First-principles data

r²SCAN ΔSCF on r²SCAN+rVV10 geometries predicts that a C atom (bonded to 3 H and N; one of 8 alike) of intact adsorbed Hf(NMe2)4 on bare TiN (100) substrate (at a coverage of 0.86/nm²) (remark: not checked against measurements) has an initial-state part of the C 1s shift (relative to C bonded to 3 H and N in gaseous Hf(NMe2)4, a mean over 8 such atoms, after adding the adsorbate-free surface's work function) of 0.41 eV. r²SCAN ΔSCF on r²SCAN+rVV10 geometries predicts that a C atom (bonded to 2 H and 2 C; one of 2 alike) of intact adsorbed tricarbonyl(1,3-cyclohexadiene)ruthenium on pristine Co(0001) (at a coverage of 1.19/nm²) (remark: not checked against measurements) has an initial-state part of the C 1s shift (relative to C bonded to 2 H and 2 C in gaseous Ru(chd)(CO)3, after adding the adsorbate-free surface's work function) of 0.74 eV. r²SCAN ΔSCF gives the C_O-Zr_Ga associate in monoclinic gallium oxide (charge -1, on the Ga site with 6 O at 1.94 to 2.08 Å and the O site with 4 Ga at 1.87 to 2.08 Å, atom: C with 3 Ga at 1.86 to 1.98 Å and 1 Zr at 2.10 Å, part of the defect) (remark: such values missed their lab check) an initial-state term of ΔEB(C 1s) (reference: interstitial C, defect charge +4) of -10.49 eV. r²SCAN ΔSCF gives the Ga_Si-C_i associate in 4H-silicon carbide (4H polytype, charge +1, on the Si site with 4 C at 1.89 to 1.90 Å and the C site with 4 Si at 1.89 Å, atom: C with 1 C at 1.25 Å, 1 Si at 1.80 Å and 1 Ga at 2.07 Å, part of the defect) (remark: such values missed their lab check) a C 1s initial-state CLS vs. site-averaged C in the defect-free host of 2.44 eV. r²SCAN ΔSCF on r²SCAN+rVV10 geometries predicts that a C atom (in C5H7O2; bonded to O and 2 C; one of 2 alike) of reacted acetylacetone (enol) (split into C5H7O2 (on Sn) and H (on O)) on pristine rutile SnO2(110) (at a coverage of 0.78/nm²) (remark: not checked against measurements; other products may be lower) has an initial-state part of the C 1s shift (relative to C bonded to O and 2 C in gaseous Hacac, C-O 1.25 Å, C-C 1.43 to 1.50 Å) of 1.59 eV. r²SCAN ΔSCF on r²SCAN+rVV10 geometries gives a C atom (bonded to 3 H and C; one of 3 alike) of intact adsorbed NEt3 on pristine W(110) (at a coverage of 0.88/nm²) (remark: not checked against measurements) an initial-state part of the C 1s shift (relative to C bonded to 3 H and C in gaseous NEt3, after adding the adsorbate-free surface's work function) of 1.88 eV. r²SCAN ΔSCF on r²SCAN+rVV10 geometries gives a C atom (bonded to 3 H and N; one of 4 alike) of intact adsorbed SiMe2(NMe2)2 on amorphous HfO2 with 6.7 OH groups/nm² (at a coverage of 0.84/nm²) (remark: not checked against measurements; one small patch, and a learned potential made the glass) a C 1s BE shift (initial-state only, vs. C bound to 3 H and N in (Me2N)2SiMe2 gas) of 0.16 eV. r²SCAN ΔSCF on r²SCAN+rVV10 geometries predicts that a C atom (bonded to 2 H, N and C; one of 2 alike) of intact adsorbed SiH3(NEt2) on Ru(0001) with a quarter monolayer of atomic oxygen adsorbed at hcp hollows in a (2×2) arrangement (at a coverage of 0.99/nm²) (remark: not checked against measurements; at best metastable, as a reacted form is lower) has an initial-state part of the C 1s shift (relative to C bonded to 2 H, N and C in gaseous SiH3(NEt2), after adding the adsorbate-free surface's work function) of 0.92 eV. r²SCAN ΔSCF gives C on O's site next to C on O's site in monoclinic ZrO2 (P21/c) (charge 0, on the O site with 4 Zr at 2.15 to 2.27 Å and the O site with 3 Zr at 2.05 to 2.16 Å, atom: C with 1 C at 1.37 Å and 3 Zr at 2.19 to 2.42 Å, part of the defect) (remark: such values missed their lab check) an initial-state term of ΔEB(C 1s) (reference: interstitial C, defect charge +4) of -7.74 eV.